First-principles data

When SrNi$_{2}$Sn (R$\bar{3}$m) is calculated with DFT-r2SCAN, the mean atomic volume is 21.6 Å^3/atom.
When Sn$_{3}$GeSe$_{4}$ (Pm) is calculated with r²SCAN+rVV10, the E$_{f}$ is -0.41 eV per atom.
We ran DFT-r2SCAN on TiNbCrMn (F$\bar{4}$3m) and found that its net magnetization is 0.42 μB/atom.
We ran DFT-r2SCAN on Y$_{4}$PtZn$_{3}$ (P4/mmm) and found that its bulk elastic modulus is 75 GPa.
We ran DFT-r2SCAN on Ba$_{2}$Be$_{2}$O(BO$_{3}$)$_{2}$ (P$\bar{6}$c2) and found that its E$_{f}$ is -2.99 eV per atom.
We ran DFT-r2SCAN on Ba$_{2}$ZnIn$_{7}$ (P$\bar{4}$m2) and found that its worst-axis ρ$_{0λ}$ is 46.5 ×10⁻¹⁶ Ω m².
We ran DFT-r2SCAN on Y$_{2}$MnNi$_{3}$As$_{4}$ (P$\bar{4}$m2) and found that its plasma frequency ω$_{p}$ is 2.69 eV, its root-mean-square Fermi velocity is 3.53 ×10⁵ m/s, its figure of merit ρ$_{0λ}$ is 28.0 ×10⁻¹⁶ Ω m², its minimum plasma frequency is 1.67 eV, its highest plasma frequency ω$_{p}$ in any direction is 3.07 eV and its resistivity scaling figure of merit ρλ for the best axis is 22.8 ×10⁻¹⁶ Ω m².
We ran DFT-r2SCAN on Ca4PdPt2Ag (R-3m) and found that its bulk elastic modulus is 65 GPa.
When calcium zirconium oxide (Pbam) is calculated with DFT-HSE06, the calculated energy band gap is 5.33 eV.
When CsKGeS$_{3}$ (C2/m) is calculated with r²SCAN+rVV10, the mean atomic volume is 30.2 Å^3/atom.
When Dy$_{2}$Co$_{3}$Ga$_{9}$ (Cmcm) is calculated with DFT-r2SCAN, the DOS(E$_{F}$) is 0.35 per eV per atom.
We ran DFT-r2SCAN on Y$_{3}$Mg$_{3}$RhPdCu (P$\bar{6}$) and found that its plasma frequency ω$_{p}$ is 3.18 eV, its root-mean-square Fermi velocity is 3.13 ×10⁵ m/s, its figure of merit ρ$_{0λ}$ is 18.9 ×10⁻¹⁶ Ω m², its minimum plasma frequency is 2.58 eV, its highest plasma frequency ω$_{p}$ in any direction is 4.13 eV and its resistivity scaling figure of merit ρλ for the best axis is 10.9 ×10⁻¹⁶ Ω m².